Computed values

With DFT (r2SCAN), we obtain for CoMo11 [Immm] an electronic density of states near the Fermi level (within about 0.4 eV) of 0.678 states/eV per atom, a spin polarization near the Fermi level of 6.63 % and a largest atomic spin magnetic moment of 1.877 μ_B.
With rVV10, we obtain for NiIn5 [I4/mcm] (ε_biax = +1.5% in the (001) plane) an electronic density of states near the Fermi level (within about 0.4 eV) of 0.364 states/eV per atom.
Calculations on Pd4AgAu2 [C2] (C2-type ordering) with DFT (PBEsol) yield an electronic density of states near the Fermi level (within about 0.4 eV) of 1.061 states/eV per atom and an energy relative to the C2/c ordering of -0.823 meV atom⁻¹.
Calculations on FePdSb [P4/nmm] (↑↑↓↓ spin order) with hybrid DFT (HSE06) yield an electronic density of states near the Fermi level (within about 0.4 eV) of 0.386 states/eV per atom and a largest atomic spin magnetic moment of 3.164 μ_B.
Calculations on GdSn3 [P4/mmm] (under uniaxial strain of -1.5% in the [110] direction, other dimensions fixed) with DFT (r2SCAN) yield an electronic density of states near the Fermi level (within about 0.4 eV) of 0.494 states/eV per atom, a largest atomic spin magnetic moment of 7.179 μ_B, an energy relative to the unstrained structure of 1.870 meV atom⁻¹ and a uniaxial stress σ (positive in tension) of -1.532 GPa.
With GAM, we obtain for NbMoSe4 [Pmmn] an electronic density of states near the Fermi level (within about 0.4 eV) of 0.558 states/eV per atom.
With hybrid DFT (HSE06), we obtain for CoNi8CuSn2 [P3m1] (remark: doubtful: the cell isn't fully relaxed) an electronic density of states near the Fermi level (within about 0.4 eV) of 0.286 states/eV per atom, a spin polarization near the Fermi level of 9.82 % and a largest atomic spin magnetic moment of 2.345 μ_B.
With DFT (PBEsol), we obtain for MnCo3Al2 [P-3m1] (+3% uniaxial strain along [0001]) an electronic density of states near the Fermi level (within about 0.4 eV) of 0.636 states/eV per atom, a spin polarization near the Fermi level of 52.25 %, a largest atomic spin magnetic moment of 2.712 μ_B, an energy relative to the unstrained structure of 10.68 meV atom⁻¹ and a uniaxial stress σ (positive in tension) of 9.827 GPa.